First-principles data

DFT (r2SCAN) predicts that an O atom (bonded to 2 In and 2 Zn; 3.91 Å from the defect) at an O vacancy (charge 0; the missing O was bonded to 2 In and 1 Ga; nearest metals In at 1.9 Å, In at 1.9 Å, Ga at 3.0 Å, In at 3.1 Å and Ga at 3.5 Å) in amorphous InGaZnO4 (remark: not checked against measurements; a learned potential made the glass; with the core hole its sign may differ) has an initial-state O 1s core-level binding energy shift relative to the O average in the defect-free film of 0.08 eV and an initial-state oxygen 1s core-electron binding energy minus that of the same atom without the defect of 0.01 eV.